According to HISS, a (V_N + 2F) defect near the interface of SiO2 with the GaN(1-100) substrate (0.5 Å into the GaN from interface 1) (remark: one site in one model; a metastable level in HSE06; its depth differs with its charge; the same calculation in HSE06 missed its lab check) has an E_t − E_v (0/-1), GaN of 2.82 eV.
At the DFT-HSE06 level, the near-interface V_Ga-3H complex at Al2O3 on GaN(0001) (3.4 Å into the GaN from interface 1, the Ga face, (0001), of GaN against Al2O3) (remark: one site in one model; a metastable level; includes a wider rearrangement of the stack; this method missed its lab check) shows an E_t − E_v (+1/0), GaN of 0.32 eV.